{"formula": "clean C54 TiSi2(001) surface", "case": "surface Si atom (bonded to Si and 4 Ti, and to C of the adsorbate; 0.1 Å above the adsorbate-free surface's top heavy atom) beside intact adsorbed RuCp2, θ = 0.64 nm⁻²", "xc": "RPBE ΔSCF on r2SCAN+rVV10 geometries", "remark": "its lab check passed, but had no case like this; the thin slab distorts; the surface is metastable, as it has a lower form; partly dissociated, with a bond stretched by over 18%; a bond of the surface opens", "core-level Si 2p3/2 binding energy (from the Fermi level, calibrated to one measured line) [eV]": 99.36, "core-level Si 2p3/2 binding-energy shift (relative to the substrate's own line) [eV]": 0.28}
{"formula": "indium gallium oxide (amorphous, 3 In per 1 Ga)", "case": "In atom (bonded to 5 O and 2 H; to 6 O without the defect; 1.86 Å from the defect) at an O vacancy holding two H (charge 0; as two H on metals; the missing O was bonded to 3 In and 1 Ga; nearest metals In at 2.1 Å, Ga at 2.2 Å, In at 2.3 Å, In at 2.4 Å and In at 3.3 Å)", "xc": "r2SCAN", "remark": "not checked against measurements; a learned potential made the glass; with the core hole its sign may differ", "initial-state In 1s binding-energy shift (relative to its element's mean in the defect-free film) [eV]": -0.02, "initial-state In 1s binding-energy shift (relative to the same atom without the defect) [eV]": 0.27}
{"formula": "crystalline AlP (F-43m) containing 6.25 Ge_Al impurities per hundred Al sites (1.5×10²¹ cm⁻³)", "case": "neutral dopants in a periodic supercell, undoped r2SCAN lattice parameters, without SOC", "xc": "LAK on r2SCAN geometries", "remark": "not checked against measurements; its carriers are neither clearly free nor bound", "shift of the valence band edge on doping (aligned at the host's cores) [eV]": -0.041, "spectral weight kept by the valence band edge [%]": 99, "share of the valence band edge on Ge [%]": 1.1, "spin splitting of the valence band edge (minority minus majority) [eV]": 0.020, "shift of the conduction band edge on doping (aligned at the host's cores) [eV]": -0.054, "spectral weight kept by the conduction band edge [%]": 99}
{"formula": "unsupported (101) nanosheet comprising 6 cationic layers of t-Hf0.5Zr0.5O2 (P42/nmc)", "case": "indexed on a 3.6 × 3.6 × 5.2 Å cell, Hf and Zr in alternate planes, with 2 H2O taken up on each face, doped with 1 Ge for Hf per 45 Å² cell, dopants in the outermost cation layer at the face with the higher vacuum level before doping", "xc": "r2SCAN+rVV10", "remark": "not checked against measurements", "mean effective coordination number of Ge": 4.0, "mean bond length of Ge [Å]": 1.792, "mean Bader charge of Ge [e]": 2.46, "mean change in the bond vectors far from the dopants [Å]": 0.01}
{"formula": "normal Si-N bond near the interface of a nitrided SiO2 layer on the polar faces of 4H-SiC", "case": "0.3 Å into the amorphous SiO2 from interface 1, the Si face, (0001), of 4H-SiC against nitrided SiO2, total charge 0, reaction: among the atoms of Si-N + HCl, a step that breaks Si-C and Cl-H and forms Si-Cl, Si-C and N-H", "xc": "RPBE + transition-state theory with a kT/h prefactor", "remark": "one path at one site in one model; a more direct path may be much lower; more than one step, with one saddle converged; not checked against measurements", "log10 of the zero-point-corrected reverse rate per second (at 125 °C)": -9.8, "log10 of the zero-point-corrected reverse rate per second (at 400 °C)": -0.3}
{"formula": "bixbyite In2O3", "sg": "Ia-3", "case": "Rh on In's site, charge +2, spin 1, on the In site with 6 O at a mean 2.18 Å, about Ci symmetry, nucleus: O with 1 Rh at 1.87 Å and 3 In at 2.28 to 2.45 Å, 1.87 Å from the atom with the most spin, mean of 2 alike", "xc": "r2SCAN on HSE06 geometries", "remark": "in a test radical the isotropic part was over 25% off the all-electron value", "isotropic ¹⁷O hyperfine coupling a [MHz]": -18.4, "axial ¹⁷O hyperfine coupling b (A∥ = a + 2b) [MHz]": 12.0}
{"formula": "breakdown of SiICH3 already adsorbed on Si/Ti-terminated Ti5Si3(0001) into CH3* and SiI*", "xc": "r2SCAN+rVV10//rev-vdW-DF2", "remark": "not checked against measurements; run without spin, with rev-vdW-DF2's change with spin added; the program warned about an electronic state", "reaction energy (each species adsorbed separately) [eV]": -0.28}
{"formula": "rearranged form of bare monoclinic HfO2(001), then modified (added HCl: 2.8 per nm²)", "case": "recoil ejection of HfCl from the surface, center-of-mass impulse on HfCl along the outward normal, with its Hf atom 2.05 Å below the highest atom and 5 Hf-O bonds to the substrate, cell area 1.06 nm², T = 0 K", "xc": "r2SCAN", "mean length of its Hf-O bonds to the surface (before the kick) [Å]": 2.12, "Hf-Cl bond length within the group (before the kick) [Å]": 2.44, "total Bader charge of the group (before the kick) [e]": 1.89, "Bader charge of the kicked Hf (before the kick) [e]": 2.55, "mean Bader charge of the O bonded to it (before the kick) [e]": -1.29}
{"formula": "Zn/Sn co-substituted wurtzite GaN with cation-site fractions of 8.33% Zn and 8.33% Sn", "case": "stress-free, single Ga40Zn4Sn4N48 special quasirandom structure, lowest-barrier path found without constraints for polarization reversal in 48 formula units", "xc": "r2SCAN", "remark": "not checked against measurements", "switching barrier [meV per formula unit]": 108.5}
{"formula": "CH3NH(ads) → CH3N(ads) + H(ads) on Al-terminated Ni2Al3(10-11)", "xc": "harmonic transition-state theory on optB88-vdW//rev-vdW-DF2", "remark": "the same calculation in rev-vdW-DF2 missed its lab check on barriers", "log10 of the forward rate constant in s⁻¹ (200 °C)": -0.2, "log10 of the forward rate constant in s⁻¹ (300 °C)": 2.3, "log10 of the forward rate constant in s⁻¹ (400 °C)": 4.0, "log10 of the backward rate constant in s⁻¹ (300 °C, per site at unit coverages)": -0.3}
{"formula": "diamond(111), with one H on each top C atom", "case": "band of the C-H stretch of CH bonded to three C (16 modes per cell), 0.9 nm² cell", "xc": "PBEsol", "mean length of the stretching bonds [Å]": 1.116}
{"formula": "wurtzite GaN", "sg": "P63mc", "case": "Pd on Ga's site, neutral, 3 unpaired electrons, 1e20 defects/cm³, 300 K, relaxation-time approximation", "xc": "r2SCAN + T-matrix and Boltzmann transport", "remark": "this method missed its lab check; leaves out scattering by the defect's spin or reorientation", "phonon frequency (below which 50% of the heat is carried) [THz]": 2.1, "phonon mean free path (below which 50% of the heat is carried) [nm]": 730}